Calculated properties

Crystal, System, Functional, Remark, Result
OH-terminated amorphous HfO2 (6.7 groups/nm²) with Mo(C6H6)* from Mo(C6H6)2 adsorption (C6H6 given off as the byproduct), "H2 adsorbed, A = 1.19 nm² per cell", optB88-vdW//r2SCAN+rVV10, not checked against measurements; one patch of a glass that a learned potential made; the precursor's own reaction is doubtful; the reference surface relaxed to a lower form, "adsorption energy of the intact molecule, negative when bound -0.11 eV"
bare W(110) slab, "reaction [C4H9S]* + MoOCl4 → Cl* + [C4H9S]MoOCl3* at a full inhibitor layer of butanethiol (bound by BuSH → C4H9S* + ½ H2; 6.1 per nm²), A = 1.48 nm² per cell", optB88-vdW//r2SCAN+rVV10, "not checked against measurements; from a constrained structure, not a true saddle; the top may be a constrained point on the way into the layer", E_TS relative to the separated reactants 1.33 eV
pristine (100) surface of TiN, "MoCl5 adsorbed on a full inhibitor layer of 2,2,6,6-tetramethyl-3,5-heptanedione (enol) (bound by Hthd → C11H19O2* + ½ H2; 1.7 per nm²), A = 1.78 nm² per cell", transition-state theory on rev-vdW-DF2//r2SCAN+rVV10, not checked against measurements; with estimated vibrations, Arrhenius activation energy of molecular desorption at 400 °C 4.58 eV; log10 of the rate constant for non-dissociative desorption in s⁻¹ at 250 °C -24.8; log10 of the rate constant for non-dissociative desorption in s⁻¹ at 400 °C -15.0; log10 of the rate constant for non-dissociative desorption in s⁻¹ at 550 °C -8.8
amorphous SiO2 with 4.1 OH per nm², "reaction O-H* + Ir(MeCp)(chd) → O-Ir(MeCp)(chd·H)* (Ir(MeCp)(chd) = (1,3-cyclohexadiene)(methylcyclopentadienyl)iridium), 1.45 nm² cell", rev-vdW-DF2//r2SCAN+rVV10, r2SCAN+rVV10 missed its lab check on barriers; one patch of a glass that a learned potential made; the saddle may be that of another motion; the slab has a lower form, reaction barrier from the adsorbed state 0.86 eV; E_TS relative to the separated reactants -0.15 eV